First-principles data

mBEEF gives NbSrO3 in P4/mbm (remark: doubtful: it includes the strain energy of another functional's geometry) an energy relative to the I4/mcm structure of -3.85 meV/atom.
PET-MAD-S 1.6 (machine-learned potential) gives In2Rh in Fm-3m (remark: doubtful) an energy relative to the I4/mcm structure of 27.51 meV/atom.